- trigonal AlBiTeO6 (P-31c), hole-type charge carriers: HSE06 + spin-orbit coupling Seebeck coefficient at 900 K (doping 1e+18 per cm³) 664 μV/K, Seebeck coefficient at 900 K (doping 1e+19 per cm³) 466 μV/K, Seebeck coefficient at 900 K (doping 1e+20 per cm³) 276 μV/K, Seebeck coefficient at 900 K (doping 1e+21 per cm³) 129 μV/K
- monoclinic WSr3O6 (C2/m), hole-type charge carriers: r2SCAN + spin-orbit coupling Seebeck coefficient at 900 K (doping 1e+18 per cm³) 856 μV/K, Seebeck coefficient at 900 K (doping 1e+19 per cm³) 658 μV/K, Seebeck coefficient at 900 K (doping 1e+20 per cm³) 460 μV/K, Seebeck coefficient at 900 K (doping 1e+21 per cm³) 267 μV/K
- orthorhombic Ag2SrSiSe4 (I222), free carriers (electrons): HSE06 + spin-orbit coupling Seebeck coefficient at 900 K (doping 1e+18 per cm³) -457 μV/K, Seebeck coefficient at 900 K (doping 1e+19 per cm³) -267 μV/K, Seebeck coefficient at 900 K (doping 1e+20 per cm³) -122 μV/K
- rhombohedral LuCsS2 (R-3m), free carriers (electrons): r2SCAN + spin-orbit coupling Seebeck coefficient at 900 K (doping 1e+18 per cm³) -650 μV/K, Seebeck coefficient at 900 K (doping 1e+19 per cm³) -452 μV/K, Seebeck coefficient at 900 K (doping 1e+20 per cm³) -258 μV/K, Seebeck coefficient at 900 K (doping 1e+21 per cm³) -97 μV/K
- monoclinic Bi2Ba2S5 (C2/m), free carriers (electrons): HSE06 + spin-orbit coupling Seebeck coefficient at 900 K (doping 1e+18 per cm³) -652 μV/K, Seebeck coefficient at 900 K (doping 1e+19 per cm³) -462 μV/K, Seebeck coefficient at 900 K (doping 1e+20 per cm³) -272 μV/K, Seebeck coefficient at 900 K (doping 1e+21 per cm³) -103 μV/K
- alpha-Bi2O3 (P21/c), hole-type charge carriers: HSE06 + spin-orbit coupling Seebeck coefficient at 900 K (doping 1e+18 per cm³) 749 μV/K, Seebeck coefficient at 900 K (doping 1e+19 per cm³) 550 μV/K, Seebeck coefficient at 900 K (doping 1e+20 per cm³) 354 μV/K, Seebeck coefficient at 900 K (doping 1e+21 per cm³) 174 μV/K
- triclinic CaNa2P2O7 (P-1), hole-type charge carriers: r2SCAN + spin-orbit coupling (remark: The holes are so heavy that they may hop rather than move in bands, which the calculation assumes) Seebeck coefficient at 900 K (doping 1e+18 per cm³) 888 μV/K, Seebeck coefficient at 900 K (doping 1e+19 per cm³) 689 μV/K, Seebeck coefficient at 900 K (doping 1e+20 per cm³) 491 μV/K, Seebeck coefficient at 900 K (doping 1e+21 per cm³) 292 μV/K
- GaAlTe2 (P-6m2), holes: HSE06 + spin-orbit coupling Seebeck coefficient at 900 K (doping 1e+18 per cm³) 520 μV/K, Seebeck coefficient at 900 K (doping 1e+19 per cm³) 329 μV/K, Seebeck coefficient at 900 K (doping 1e+20 per cm³) 146 μV/K
- monoclinic Nb2SrO6 (P21/c), free carriers (electrons): HSE06 + spin-orbit coupling Seebeck coefficient at 900 K (doping 1e+18 per cm³) -760 μV/K, Seebeck coefficient at 900 K (doping 1e+19 per cm³) -561 μV/K, Seebeck coefficient at 900 K (doping 1e+20 per cm³) -364 μV/K, Seebeck coefficient at 900 K (doping 1e+21 per cm³) -173 μV/K
- orthorhombic AuK2P (Cmcm), free carriers (electrons): r2SCAN + spin-orbit coupling (remark: The undoped crystal's own electrons and holes change the coefficient by 10 μV/K or more up to 10¹⁸ per cm³ at 900 K, and the second set's often at heavier doping and lower temperature too. Those values hang on the gap, and on giving electrons and holes the same relaxation time. r2SCAN usually makes a gap too narrow. HSE06 gives these bands a gap of 1.41 eV) Seebeck coefficient at 900 K (doping 1e+18 per cm³) -534 μV/K, Seebeck coefficient at 900 K (doping 1e+19 per cm³) -353 μV/K, Seebeck coefficient at 900 K (doping 1e+20 per cm³) -178 μV/K, Seebeck coefficient at 900 K (doping 1e+21 per cm³) -73 μV/K
- monoclinic Ta2TiMg2N6 (C2/m), free carriers (electrons): r2SCAN + spin-orbit coupling (remark: The undoped crystal's own electrons and holes change the coefficient by 10 μV/K or more up to 10¹⁸ per cm³ at 900 K, and the second set's often at heavier doping and lower temperature too. Those values hang on the gap, and on giving electrons and holes the same relaxation time. r2SCAN usually makes a gap too narrow. HSE06 gives these bands a gap of 1.65 eV) Seebeck coefficient at 900 K (doping 1e+18 per cm³) -616 μV/K, Seebeck coefficient at 900 K (doping 1e+19 per cm³) -474 μV/K, Seebeck coefficient at 900 K (doping 1e+20 per cm³) -286 μV/K, Seebeck coefficient at 900 K (doping 1e+21 per cm³) -125 μV/K
- monoclinic Ge4Te3S (P2/c), free carriers (electrons): r2SCAN + spin-orbit coupling (remark: The undoped crystal's own electrons and holes change the coefficient by 10 μV/K or more up to 10¹⁹ per cm³ at 600 K and up to 10²⁰ at 900 K, and the second set's often at heavier doping and lower temperature too. Those values, of which some even have their sign reversed, hang on the gap, and on giving electrons and holes the same relaxation time. r2SCAN usually makes a gap too narrow. HSE06 gives these bands a gap of 0.65 eV) Seebeck coefficient at 900 K (doping 1e+18 per cm³) 60 μV/K, Seebeck coefficient at 900 K (doping 1e+19 per cm³) -142 μV/K, Seebeck coefficient at 900 K (doping 1e+20 per cm³) -309 μV/K, Seebeck coefficient at 900 K (doping 1e+21 per cm³) -157 μV/K
- cubic Al4SbAs3 (P-43m), hole-type charge carriers: HSE06 + spin-orbit coupling Seebeck coefficient at 900 K (doping 1e+18 per cm³) 644 μV/K, Seebeck coefficient at 900 K (doping 1e+19 per cm³) 448 μV/K, Seebeck coefficient at 900 K (doping 1e+20 per cm³) 260 μV/K, Seebeck coefficient at 900 K (doping 1e+21 per cm³) 118 μV/K
- BaTiO3 (C2221), holes: HSE06 + spin-orbit coupling Seebeck coefficient at 900 K (doping 1e+18 per cm³) 810 μV/K, Seebeck coefficient at 900 K (doping 1e+19 per cm³) 612 μV/K, Seebeck coefficient at 900 K (doping 1e+20 per cm³) 415 μV/K, Seebeck coefficient at 900 K (doping 1e+21 per cm³) 229 μV/K
- rhombohedral InAgSe2 (R-3m), hole-type charge carriers: r2SCAN + spin-orbit coupling (remark: The undoped crystal's own electrons and holes change the coefficient by 10 μV/K or more up to 10²¹ per cm³ at 300 K, up to 10²¹ at 600 K and up to 10²¹ at 900 K, and the second set's often at heavier doping and lower temperature too. Those values hang on the overlap, and on giving electrons and holes the same relaxation time. r2SCAN can close a real gap. HSE06 gives these bands a gap of 0.15 eV) Seebeck coefficient at 900 K (doping 1e+18 per cm³) 34 μV/K, Seebeck coefficient at 900 K (doping 1e+19 per cm³) 36 μV/K, Seebeck coefficient at 900 K (doping 1e+20 per cm³) 49 μV/K, Seebeck coefficient at 900 K (doping 1e+21 per cm³) 117 μV/K
- lonsdaleite Si, hole-type charge carriers: HSE06 + spin-orbit coupling Seebeck coefficient at 900 K (doping 1e+18 per cm³) 494 μV/K, Seebeck coefficient at 900 K (doping 1e+19 per cm³) 386 μV/K, Seebeck coefficient at 900 K (doping 1e+20 per cm³) 199 μV/K, Seebeck coefficient at 900 K (doping 1e+21 per cm³) 74 μV/K
- monoclinic Y4C7 (P21/c), free carriers (electrons): r2SCAN + spin-orbit coupling (remark: The undoped crystal's own electrons and holes change the coefficient by 10 μV/K or more up to 10¹⁹ per cm³ at 900 K, and the second set's often at heavier doping and lower temperature too. Those values hang on the gap, and on giving electrons and holes the same relaxation time. r2SCAN usually makes a gap too narrow. HSE06 gives these bands a gap of 1.19 eV) Seebeck coefficient at 900 K (doping 1e+18 per cm³) -238 μV/K, Seebeck coefficient at 900 K (doping 1e+19 per cm³) -501 μV/K, Seebeck coefficient at 900 K (doping 1e+20 per cm³) -330 μV/K, Seebeck coefficient at 900 K (doping 1e+21 per cm³) -142 μV/K
- orthorhombic inverse perovskite Ca3GeO (Pnma), free carriers (electrons): HSE06 + spin-orbit coupling Seebeck coefficient at 900 K (doping 1e+18 per cm³) -298 μV/K, Seebeck coefficient at 900 K (doping 1e+19 per cm³) -333 μV/K, Seebeck coefficient at 900 K (doping 1e+20 per cm³) -162 μV/K
- hexagonal TmH3 (P-3c1), free carriers (electrons): r2SCAN + spin-orbit coupling (remark: The undoped crystal's own electrons and holes change the coefficient by 10 μV/K or more up to 10¹⁹ per cm³ at 300 K, up to 10²⁰ at 600 K and up to 10²⁰ at 900 K, and the second set's often at heavier doping and lower temperature too. Those values, of which some even have their sign reversed, hang on the gap, and on giving electrons and holes the same relaxation time. r2SCAN can close a real gap. In the DFT code and without spin-orbit coupling, HSE06 gives these bands a gap of 0.12 eV) Seebeck coefficient at 900 K (doping 1e+18 per cm³) 8 μV/K, Seebeck coefficient at 900 K (doping 1e+19 per cm³) -1 μV/K, Seebeck coefficient at 900 K (doping 1e+20 per cm³) -72 μV/K
- orthorhombic CoTaSi (Pnma), hole-type charge carriers: r2SCAN + spin-orbit coupling (remark: The undoped crystal's own electrons and holes change the coefficient by 10 μV/K or more up to 10²¹ per cm³ at 300 K, up to 10²¹ at 600 K and up to 10²¹ at 900 K, and the second set's often at heavier doping and lower temperature too. Those values, of which some even have their sign reversed, hang on the overlap, and on giving electrons and holes the same relaxation time. HSE06 gives these bands no gap) Seebeck coefficient at 900 K (doping 1e+18 per cm³) -8 μV/K, Seebeck coefficient at 900 K (doping 1e+19 per cm³) -8 μV/K, Seebeck coefficient at 900 K (doping 1e+20 per cm³) -7 μV/K, Seebeck coefficient at 900 K (doping 1e+21 per cm³) 7 μV/K
- LiDyO2 (Pnma), holes: HSE06 hybrid DFT Seebeck coefficient at 900 K (doping 1e+18 per cm³) 891 μV/K, Seebeck coefficient at 900 K (doping 1e+19 per cm³) 693 μV/K, Seebeck coefficient at 900 K (doping 1e+20 per cm³) 495 μV/K, Seebeck coefficient at 900 K (doping 1e+21 per cm³) 297 μV/K
- monoclinic NaZn(CO3)(OH) (Pc), free carriers (electrons): HSE06 + spin-orbit coupling Seebeck coefficient at 900 K (doping 1e+18 per cm³) -555 μV/K, Seebeck coefficient at 900 K (doping 1e+19 per cm³) -358 μV/K, Seebeck coefficient at 900 K (doping 1e+20 per cm³) -173 μV/K
- tetragonal SrHfO3 (I4/mcm), electrons: HSE06 + spin-orbit coupling Seebeck coefficient at 900 K (doping 1e+18 per cm³) -656 μV/K, Seebeck coefficient at 900 K (doping 1e+19 per cm³) -459 μV/K, Seebeck coefficient at 900 K (doping 1e+20 per cm³) -270 μV/K, Seebeck coefficient at 900 K (doping 1e+21 per cm³) -116 μV/K
- trigonal Ir2Ba3H12 (P-3m1), hole-type charge carriers: r2SCAN + spin-orbit coupling (remark: The holes are so heavy that they may hop rather than move in bands, which the calculation assumes) Seebeck coefficient at 900 K (doping 1e+18 per cm³) 836 μV/K, Seebeck coefficient at 900 K (doping 1e+19 per cm³) 638 μV/K, Seebeck coefficient at 900 K (doping 1e+20 per cm³) 439 μV/K, Seebeck coefficient at 900 K (doping 1e+21 per cm³) 237 μV/K
- triclinic CaB4O6F2 (P-1), hole-type charge carriers: HSE06 + spin-orbit coupling (remark: The holes are so heavy that they may hop rather than move in bands, which the calculation assumes) Seebeck coefficient at 900 K (doping 1e+18 per cm³) 827 μV/K, Seebeck coefficient at 900 K (doping 1e+19 per cm³) 628 μV/K, Seebeck coefficient at 900 K (doping 1e+20 per cm³) 430 μV/K, Seebeck coefficient at 900 K (doping 1e+21 per cm³) 226 μV/K
- BaSb2B4O12 (C2/c), holes: r2SCAN + spin-orbit coupling (remark: The holes are so heavy that they may hop rather than move in bands, which the calculation assumes) Seebeck coefficient at 900 K (doping 1e+18 per cm³) 799 μV/K, Seebeck coefficient at 900 K (doping 1e+19 per cm³) 601 μV/K, Seebeck coefficient at 900 K (doping 1e+20 per cm³) 403 μV/K, Seebeck coefficient at 900 K (doping 1e+21 per cm³) 204 μV/K
- hexagonal HfS2 (P63/mmc), free carriers (electrons): HSE06 + spin-orbit coupling Seebeck coefficient at 900 K (doping 1e+18 per cm³) -693 μV/K, Seebeck coefficient at 900 K (doping 1e+19 per cm³) -495 μV/K, Seebeck coefficient at 900 K (doping 1e+20 per cm³) -300 μV/K, Seebeck coefficient at 900 K (doping 1e+21 per cm³) -131 μV/K
- orthorhombic LiMo2O9As (Pmmn), free carriers (electrons): r2SCAN + spin-orbit coupling Seebeck coefficient at 900 K (doping 1e+18 per cm³) -774 μV/K, Seebeck coefficient at 900 K (doping 1e+19 per cm³) -576 μV/K, Seebeck coefficient at 900 K (doping 1e+20 per cm³) -378 μV/K, Seebeck coefficient at 900 K (doping 1e+21 per cm³) -182 μV/K
- cubic TlLu3C (Pm-3m), hole-type charge carriers: HSE06 + spin-orbit coupling Seebeck coefficient at 900 K (doping 1e+18 per cm³) -39 μV/K, Seebeck coefficient at 900 K (doping 1e+19 per cm³) -36 μV/K, Seebeck coefficient at 900 K (doping 1e+20 per cm³) -1 μV/K, Seebeck coefficient at 900 K (doping 1e+21 per cm³) 94 μV/K
- orthorhombic AuNa2As (Cmcm), hole-type charge carriers: HSE06 + spin-orbit coupling Seebeck coefficient at 900 K (doping 1e+18 per cm³) -3 μV/K, Seebeck coefficient at 900 K (doping 1e+19 per cm³) 436 μV/K, Seebeck coefficient at 900 K (doping 1e+20 per cm³) 285 μV/K, Seebeck coefficient at 900 K (doping 1e+21 per cm³) 109 μV/K
- monoclinic TaCu3TeSe2S (Cm), hole-type charge carriers: r2SCAN + spin-orbit coupling Seebeck coefficient at 900 K (doping 1e+18 per cm³) 664 μV/K, Seebeck coefficient at 900 K (doping 1e+19 per cm³) 468 μV/K, Seebeck coefficient at 900 K (doping 1e+20 per cm³) 284 μV/K, Seebeck coefficient at 900 K (doping 1e+21 per cm³) 144 μV/K
- SrSc2O4 (Cmcm), electrons: r2SCAN + spin-orbit coupling Seebeck coefficient at 900 K (doping 1e+18 per cm³) -619 μV/K, Seebeck coefficient at 900 K (doping 1e+19 per cm³) -422 μV/K, Seebeck coefficient at 900 K (doping 1e+20 per cm³) -230 μV/K, Seebeck coefficient at 900 K (doping 1e+21 per cm³) -82 μV/K